First-principles data

- phenacite (beryllium silicate), at 600 K: r2SCAN meta-GGA single-grain lattice thermal conductivity κl (a axis, 100 nm grain) 11 W/(m·K), single-grain lattice thermal conductivity κl (b axis, 100 nm grain) 11 W/(m·K), grain-interior phonon thermal conductivity parallel to c at 100 nm grain size 20 W/(m·K)
- Zr3WN6 in Cmc21: r2SCAN meta-GGA hull distance 0.0 meV atom⁻¹, cohesive energy (E_coh) 6.80 eV per atom, density 7.20 g/cm^3, spin-orbit-corrected formation energy per atom -1.414 eV per atom
- Ni2PdF8 in C2/m: r²SCAN+U square root of the per-axis mean-square displacement (MSD) of Ni at 0 K 0.041 angstrom, square root of the per-axis mean-square displacement (MSD) of Pd at 0 K 0.033 angstrom, square root of the per-axis mean-square displacement (MSD) of F at 0 K 0.062 angstrom
- perovskite erbium chromite, at 600 K: r²SCAN+U a-axis lattice thermal conductivity 4.7 W/(m·K), b-axis lattice thermal conductivity 4.0 W/(m·K), c-axis lattice thermal conductivity 4.2 W/(m·K)